Calculated properties

crystal	space group	case	functional	cell volume per atom [Å³ per atom]
orthorhombic ordered InP<sub>0.8</sub>As<sub>0.2</sub>	No. 44	-	PET-OMAD-S (machine-learned potential)	25.9
orthorhombic ordered CaZn<sub>2</sub>Si<sub>1.5</sub>Ge<sub>0.5</sub>	No. 38	-	PET-MAD-S 1.6 (machine-learned potential)	18.2
hexagonal Sn<sub>2</sub>GaTi<sub>6</sub>	No. 189	-	HSE12s	17.9
monoclinic ordered Hf<sub>0.5</sub>Zr<sub>0.5</sub>MoSi	No. 8	-	DFT (r2SCAN)	16.5
orthorhombic ordered K<sub>0.75</sub>Rb<sub>0.25</sub>Cl	No. 65	-	r2SCAN+D4	32.1
Nb5Cr	Cmmm	-2.4% biaxial strain in the (010) plane	DFT-PBEsol	16.3
trigonal PbKCsF<sub>6</sub>	No. 156	under biaxial strain of -1% in the (0001) plane	SevenNet-0 (machine-learned potential)	19.7
rhombohedral ordered Sc<sub>0.4</sub>In<sub>0.2</sub>Al<sub>0.4</sub>N	No. 166	under 4 GPa	DFT (r2SCAN)	10.2
trigonal Mn<sub>2</sub>MgP<sub>2</sub>	No. 164	-	DFT (LDA)	14.3
NiAuTe	P4/nmm	-	HISS	18.1
cubic CdLi<sub>2</sub>F<sub>6</sub>	No. 225	-	WC	13.2
orthorhombic Ag<sub>5</sub>Ti<sub>3</sub>	No. 38	-	hybrid DFT (HSE06)	17.4